normal spinel magnesium aluminate, magnesium-site rhodium by DD-RSH-CAM => emission width at 300 K (electron capture at charge +1) 0.78 eV